compound; symmetry; method; remark; alloy formation enthalpy from the P-1 parent compounds Cu2Mo2O7 and Cu2W2O7 [meV/atom]
Cu4Mo3O14W; P1; r²SCAN+rVV10; doubtful: it includes the strain energy of another functional's geometry; -1.875